Computed values

ZrTi$_3$Si$_8$ (space group Amm2)
functional: DFT-LDA
density of states within about 0.4 eV of the Fermi energy: 0.299 states/eV per atom